formula & symmetry & theory & heat of formation [eV atom⁻¹] \\
\hline
cubic Al$_{4}$PN$_{3}$ & P$\bar{4}$3m & PBEsol & -0.96 \\
rhombohedral BiAlCdS & R3m & PET-OMAD-S (machine-learned potential) & -0.29 \\
orthorhombic PtRu & Pmma & PBEsol & 0.09 \\
rhombohedral Cd$_{3}$Pb$_{2}$S$_{3}$Te$_{2}$ & R3m & HSE06 & -0.51 \\